HfF4 adsorbed on α-cristobalite SiO2(101) with 4.9 single silanols per nm², coverage 0.61 per nm², intact by HSE06-D3//r2SCAN+rVV10 (remark: the same calculation in r2SCAN+rVV10 missed its lab check) → adsorption energy (negative if bound) -1.60 eV